Within HSE06 on r2SCAN geometries, a Zn atom (bonded to 4 O at 1.90 to 2.01 Å) in a-Ga-Zn-O (cation ratio Ga:Zn = 1:1) (quenched sample no. 3, free of defects) (remark: such values missed their lab check; a learned potential made the glass) is found to have a ⁶⁷Zn quadrupole coupling constant (C_Q) of 18.4 MHz.
Within r2SCAN meta-GGA, a Zn atom (bonded to 4 O at 1.92 to 2.11 Å) in a-In-Zn-O (cation ratio In:Zn = 1:2) (quenched sample no. 3, free of defects) (remark: such values missed their lab check; a learned potential made the glass) is found to have a ⁶⁷Zn quadrupole coupling constant (C_Q) of -23.7 MHz and an EFG tensor asymmetry of 0.29.
Within r2SCAN meta-GGA, a Zn atom (bonded to 3 O; to 4 O without the defect; 2.35 Å from the defect) at an O vacancy (charge 0; the missing O was bonded to 1 In and 3 Zn; nearest metals In at 1.9 Å, Zn at 2.0 Å, Zn at 2.3 Å, Zn at 2.4 Å and In at 2.9 Å) in a-In-Zn-O (cation ratio In:Zn = 1:1) (remark: such values missed their lab check; a learned potential made the glass; it may ionize in a larger cell) is found to have a ⁶⁷Zn quadrupole coupling constant (C_Q) of 45.9 MHz and an EFG tensor asymmetry of 0.41.
A Zn atom (bonded to 4 O at 1.89 to 2.44 Å) in amorphous 1:2:1 indium-gallium-zinc oxide (quenched sample no. 6, free of defects) was studied in r2SCAN meta-GGA (remark: such values missed their lab check; a learned potential made the glass), where its ⁶⁷Zn quadrupole coupling constant (C_Q) equals 40.2 MHz and its EFG tensor asymmetry equals 0.23.
Within r2SCAN meta-GGA, a Zn atom (bonded to 4 O; 2.08 Å from the defect) at an O vacancy with one H 3.8 Å away (charge -1; as H on metal; the missing O was bonded to 2 Ga and 1 Zn; the metals nearest to the vacant site are Zn at 1.7 Å, Ga at 1.8 Å, Zn at 2.1 Å, Zn at 2.4 Å and Zn at 2.8 Å) in a-Ga-Zn-O (cation ratio Ga:Zn = 1:2) (remark: such values missed their lab check; a learned potential made the glass; metals trap two of the electrons, and in HSE06 such forms are almost never as stable as charge +1) is found to have a ⁶⁷Zn quadrupole coupling constant (C_Q) of 11.4 MHz and an EFG tensor asymmetry of 0.31.
Within HSE06 on r2SCAN geometries, a Zn atom (bonded to 4 O; 2.61 Å from the defect) at interstitial H (charge +1; as a hydroxyl; nearest metals Ga at 2.5 Å, Zn at 2.6 Å, Zn at 2.9 Å, Zn at 2.9 Å and Zn at 3.0 Å) in amorphous Ga-Zn oxide (Ga:Zn = 1:5) (remark: such values missed their lab check; a learned potential made the glass) is found to have a ⁶⁷Zn quadrupole coupling constant (C_Q) of 26.5 MHz.
Within LAK on r2SCAN geometries, a Zn atom (bonded to 4 O; 3.59 Å from the defect) at an O vacancy (charge +2; the missing O was bonded to 3 In and 1 Ga; nearest metals In at 2.2 Å, In at 2.3 Å, In at 2.5 Å, Ga at 2.6 Å and Ga at 3.1 Å) in amorphous In-Ga-Zn oxide (In:Ga:Zn = 2:1:3) (remark: such values missed their lab check; a learned potential made the glass; the sign means little, as η is near 1) is found to have a ⁶⁷Zn quadrupole coupling constant (C_Q) of 16.7 MHz.
Within HSE06 on r2SCAN geometries, a Zn atom (bonded to 4 O at 1.90 to 2.07 Å) (the higher in coupling of 2 such) in amorphous 5:1:6 indium-gallium-zinc oxide (quenched sample no. 5, free of defects) (remark: such values missed their lab check; a learned potential made the glass; the sign means little, as η is near 1) is found to have a ⁶⁷Zn quadrupole coupling constant (C_Q) of 21.9 MHz.
A Zn atom (bonded to 4 O at 1.89 to 2.08 Å) in a-Ga-Zn-O (cation ratio Ga:Zn = 5:1) (quenched sample no. 8, free of defects) was studied in HSE06 on r2SCAN geometries (remark: such values missed their lab check; a learned potential made the glass), where its ⁶⁷Zn quadrupole coupling constant (C_Q) equals -27.7 MHz.
Within HSE06 on r2SCAN geometries, a Zn atom (bonded to 4 O at 1.96 to 2.07 Å) in amorphous In-Ga-Zn oxide (In:Ga:Zn = 1:1:4) (defect-free, quenched sample 6) (remark: such values missed their lab check; a learned potential made the glass) is found to have a ⁶⁷Zn quadrupole coupling constant (C_Q) of 13.6 MHz.
Within HSE06 on r2SCAN geometries, a Zn atom (bonded to 4 O at 1.94 to 1.98 Å) in a-In-Zn-O (cation ratio In:Zn = 1:3) (quenched sample no. 6, free of defects) (remark: such values missed their lab check; a learned potential made the glass) is found to have a ⁶⁷Zn quadrupole coupling constant (C_Q) of 17.2 MHz.
Within HSE06 on r2SCAN geometries, a Zn atom (bonded to 4 O at 1.88 to 2.08 Å) in a-In-Zn-O (cation ratio In:Zn = 1:5) (quenched sample no. 3, free of defects) (remark: such values missed their lab check; a learned potential made the glass) is found to have a ⁶⁷Zn quadrupole coupling constant (C_Q) of 48.8 MHz.
Within LAK on r2SCAN geometries, a Zn atom (bonded to 5 O; 3.64 Å from the defect) at interstitial H (charge +1; as a hydroxyl; nearest metals Zn at 2.3 Å, Ga at 2.6 Å, In at 2.6 Å, In at 2.7 Å and Ga at 2.9 Å) in amorphous 2:3:1 indium-gallium-zinc oxide (remark: such values missed their lab check; a learned potential made the glass; the sign means little, as η is near 1) is found to have a ⁶⁷Zn quadrupole coupling constant (C_Q) of -6.3 MHz.
Within r2SCAN meta-GGA, a Zn atom (bonded to 4 O at 1.88 to 2.01 Å) in a-Ga-Zn-O (cation ratio Ga:Zn = 2:1) (quenched sample no. 7, free of defects) (remark: such values missed their lab check; a learned potential made the glass) is found to have a ⁶⁷Zn quadrupole coupling constant (C_Q) of -27.1 MHz and an EFG tensor asymmetry of 0.60.
Within r2SCAN meta-GGA, a Zn atom (neighbours O at 1.90, 2.05, 2.07 and 2.39 Å; H at 1.64 Å; nearest metal Ga at 2.79 Å; 1.64 Å from the defect) at an O vacancy holding one H (charge -1; as H on metal; the missing O was bonded to 3 Ga and 1 Zn; nearest metals Ga at 1.5 Å, Ga at 1.8 Å, Zn at 2.2 Å, Ga at 2.4 Å and Zn at 3.4 Å) in amorphous 1:4:1 indium-gallium-zinc oxide (remark: such values missed their lab check; a learned potential made the glass; it may ionize in a larger cell; metals trap two of the electrons, and in HSE06 such forms are almost never as stable as charge +1) is found to have a ⁶⁷Zn quadrupole coupling constant (C_Q) of -21.5 MHz and an EFG tensor asymmetry of 0.59.
A Zn atom (bonded to 3 O and 1 H; to 4 O without the defect; 1.74 Å from the defect) at an O vacancy with one H 3.2 Å away (charge -1; as H on metal; the missing O was bonded to 1 In, 1 Ga and 2 Zn; the metals nearest to the vacant site are Ga at 1.5 Å, In at 1.9 Å, Zn at 2.2 Å, In at 3.0 Å and In at 3.6 Å) in amorphous 2:1:2 indium-gallium-zinc oxide was studied in LAK on r2SCAN geometries (remark: such values missed their lab check; a learned potential made the glass; metals trap two of the electrons, and in HSE06 such forms are almost never as stable as charge +1), where its ⁶⁷Zn quadrupole coupling constant (C_Q) equals 35.2 MHz.
Within r2SCAN meta-GGA, a Zn atom (neighbours O at 1.97, 2.02 and 2.10 Å; H at 1.68 Å; nearest metal Ga at 3.01 Å; 1.68 Å from the defect) at interstitial H (charge -1; as H on metal; nearest metals Zn at 1.7 Å, Ga at 1.9 Å, Ga at 2.8 Å, In at 2.8 Å and Zn at 2.9 Å) in amorphous 1:3:6 indium-gallium-zinc oxide (remark: such values missed their lab check; a learned potential made the glass; usually not the lowest form at this charge) is found to have a ⁶⁷Zn quadrupole coupling constant (C_Q) of 20.6 MHz and an EFG tensor asymmetry of 0.79.
A Zn atom (bonded to 4 O; to 5 O without the defect; 2.27 Å from the defect) at an O vacancy holding one H (charge -1; as H on metal; the missing O was bonded to 2 In and 2 Zn; nearest metals In at 1.7 Å, In at 2.1 Å, Zn at 2.3 Å, Zn at 2.3 Å and In at 3.2 Å) in amorphous In-Ga-Zn oxide (In:Ga:Zn = 4:2:3) was studied in r2SCAN meta-GGA (remark: such values missed their lab check; a learned potential made the glass; metals trap two of the electrons, and in HSE06 such forms are almost never as stable as charge +1), where its ⁶⁷Zn quadrupole coupling constant (C_Q) equals 18.6 MHz and its EFG tensor asymmetry equals 0.38.
Within HSE06 on r2SCAN geometries, a Zn atom (bonded to 4 O at 1.93 to 2.06 Å) in amorphous In-Ga-Zn oxide (In:Ga:Zn = 1:1:2) (defect-free, quenched sample 7) (remark: such values missed their lab check; a learned potential made the glass) is found to have a ⁶⁷Zn quadrupole coupling constant (C_Q) of 16.0 MHz.
Within HSE06 on r2SCAN geometries, a Zn atom (bonded to 5 O; 2.95 Å from the defect) at interstitial H (charge -1; as a hydroxyl; nearest metals Zn at 2.5 Å, In at 2.6 Å, In at 2.6 Å, Ga at 2.6 Å and In at 2.9 Å) in amorphous 3:1:1 indium-gallium-zinc oxide (remark: such values missed their lab check; a learned potential made the glass; metals trap two of the electrons, and in HSE06 such forms are almost never as stable as charge +1; includes a lasting rearrangement of the glass) is found to have a ⁶⁷Zn quadrupole coupling constant (C_Q) of -22.6 MHz.